Simulation summary

crystal	space group	experimental value	functional	remark	ΔE_f [eV atom⁻¹]
Al2GaP3	Imm2	-	PBE+D3(BJ)	doubtful: it includes the strain energy of another functional's geometry	-0.52
CoCu2Ni	P3m1	-	DFT-LDA	doubtful: it includes the strain energy of another functional's geometry	0.06
Li2MnSeO6	Pnn2	-	PBE+U	-	-1.73
AlAs6Ga5	Cm	-	revPBE	-	-0.39
NbO10SbTa2	Pmm2	-	r2SCAN meta-GGA	-	-2.55
BaMnSb2	I4/mmm	-	DFT-LDA	doubtful: it includes the strain energy of another functional's geometry	-0.41
AsClCuGa	I212121	-	DFT-LDA	-	-0.31
AgMo3	R-3m	-	GGA-PBEsol	doubtful: it includes the strain energy of another functional's geometry	0.57
FePb2Si2Ta	C2/m	-	GGA-PBE	doubtful: it includes the strain energy of another functional's geometry	0.40
GeSc2Se2Te2	Imm2	-	GGA-PBE	doubtful: it includes the strain energy of another functional's geometry	-0.97
quartz-type AlAsO4	-	formation enthalpy = -1431.1 kJ/mol, or -2.4721 eV/atom (298.15 K)	GGA-PBEsol	-	-1.96
KLuAlTaO6	P4mm	-	MACE-MPA-0 (machine-learned potential)	-	-3.01
Al4Ni3Pt	Cmmm	-	GGA-PBEsol	-	-0.75
C3HfN3Ti5	Pm	-	WC	-	-1.59
CuGaSSe	Cc	-	PET-OMat-S (machine-learned potential)	-	-0.52
InN4Sc3	C2/c	-	r2SCAN meta-GGA	-	-1.60
AlCo2Ni	C2/m	-	GGA-PBE	doubtful: it includes the strain energy of another functional's geometry	-0.17
PbCdSSe	P4/mmm	-	PET-OMat-S (machine-learned potential)	-	-0.44
PdCd7	Pmm2	-	PET-OMAD-S (machine-learned potential)	-	-0.12
BaSrZr2O6	P4/mmm	-	GGA-PBEsol	-	-3.39
CdSSeSn	P4/mmm	-	r²SCAN+rVV10	-	-0.55
Ga6InN8Y	C2/m	-	r²SCAN+D3(BJ)-ATM	-	-0.32
Fe2Pd	P-3m1	-	PET-OMat-S (machine-learned potential)	-	0.07
HfO9Sn2Sr3	P4/mmm	-	r2SCAN meta-GGA	-	-2.90